crystal	case	theory	remark	result
a-Zn0.7Sc0.3O0.7N0.3 on a 4H-SiC substrate	-	r2SCAN with hybrid band edges	a learned potential made the glass; this method failed a lab check: barrier for electrons	conduction band offset (Zn0.7Sc0.3O0.7N0.3 relative to 4H-SiC) -1.113 eV
Pm-3m SrHg(110)/P21/m TiS3(001) interface	-	r2SCAN+rVV10	this method failed a lab check: work of separation	work per unit area to separate the interface into two free surfaces 1.35 J/m2
Amm2 BaTiO3(010) on Fm-3m SrS(100)	-	r2SCAN+rVV10 with HSE06 band edges	-	valence band offset Ev(BaTiO3) − Ev(SrS) -1.47 eV; conduction band offset Ec(BaTiO3) − Ec(SrS) -1.37 eV
Ni(001)/V-terminated cubic perovskite-type SrVO3(001) interface	-	r2SCAN+rVV10	-	interfacial separation 1.62 angstrom
a-Hf0.7Tm0.3O1.85 on an InGaAs2 substrate	-	r2SCAN with hybrid band edges	a learned potential made the glass; this method failed its lab check; 4f levels left out	conduction band offset (Hf0.7Tm0.3O1.85 relative to InGaAs2) 3.047 eV; valence band offset (hole barrier) 2.526 eV
P63/mmc Zr(0001) on Pm-3m YPt3(111)	-	r2SCAN+rVV10	-	work per unit area to separate the interface into two free surfaces 4.31 J/m2; minimum distance across the interface d_min 2.63 angstrom; work function difference (Zr minus YPt3) -0.08 eV
Ir(111)/thortveitite-type Y2Si2O7(110) interface	-	r2SCAN+rVV10	-	interfacial separation 2.20 angstrom
Fm-3m LuS(100)/I4/mcm Zr2Si(101) interface	-	r2SCAN+rVV10	-	work per unit area to separate the interface into two free surfaces 1.87 J/m2; minimum distance across the interface d_min 2.59 angstrom; work function difference (LuS minus Zr2Si) -0.90 eV
film of P63/mmc WSe2(0001) on P63mc ZnO(0001)A	-	r2SCAN+rVV10 with HSE06 band edges	-	valence band offset Ev(WSe2) − Ev(ZnO) 0.46 eV; conduction band offset Ec(WSe2) − Ec(ZnO) -0.65 eV
interface between Ni3Sb and AlN(10-10)	-	r2SCAN with HSE06 band edges	this method failed its lab check	n-type SBH 2.90 eV; p-type SBH 2.71 eV
film of I-4 ZnAl2Se4(001) on P-3m1 Er2O2Se(01-11)	-	r2SCAN+rVV10 with HSE06 band edges	4f levels left out	valence band offset Ev(ZnAl2Se4) − Ev(Er2O2Se) -0.69 eV; conduction band offset Ec(ZnAl2Se4) − Ec(Er2O2Se) -0.44 eV
Pm-3m Ti3InN(111)/P63/m Si3N4(10-10)	-	r2SCAN+rVV10 with HSE06 band edges	this method failed a lab check: a barrier's change between two metals on one substrate	n-type SBH 3.20 eV; p-type SBH 2.59 eV
NiGe(101)/Ge(111), Cl interstitial at the interface	1.79 × 10¹⁴ atoms per square centimeter	DFT (r2SCAN)	another sort of site lies lower; a lone dopant may differ; an idealized interface; this method failed its lab check	ΔE (interstitial in Ge bulk minus main interface site) 2.55 eV; ΔE vs. main interface site (Ge site, NiGe atomic layer 1) -0.48 eV; energy at an interstitial site in the interface with respect to the main interfacial site 0.00 eV; substitutional impurity energy on the germanium site in the bulk region of NiGe, referenced to the principal interface site 1.89 eV; E_rel of an interstitial in the NiGe interior vs. the main interface site 3.88 eV
Si→B substitution at the NiSi2(110)/Si(110) junction interface	1.59 × 10¹⁴ atoms per square centimeter	DFT (r2SCAN)	a nearly equal site gives another shift; an idealized interface; this method failed its lab check	E(Si site, interior of Si) − E(main interface site) 0.63 eV; substitutional impurity energy in the fifth atomic plane of silicon, referenced to the principal interfacial site 0.47 eV; dopant energy on the Si lattice site in the third Si atomic layer from the interface, relative to the primary interface site 0.21 eV; E(Si site, 2nd atomic layer of Si) − E(main interface site) 0.00 eV; energy difference ΔE for Si-site substitution in the first Si atomic layer, measured from the main interface site 0.01 eV; substitutional impurity energy on the silicon site in the bulk region of NiSi2, referenced to the principal interface site 1.18 eV
BiSc0.5Al0.5O3–AgNbO3 heterointerface, pseudomorphic on Ba0.5Pb0.5TiO3(001)	-	a dielectric-dependent hybrid+SOC	this method failed a lab check: barrier for electrons	conduction band offset Ec(AgNbO3) − Ec(BiAl0.5Sc0.5O3) -1.010 eV
interface between RuZn3 and GaN(000-1)	-	DFT (r2SCAN)	-	interface energy E_int 1.34 J/m2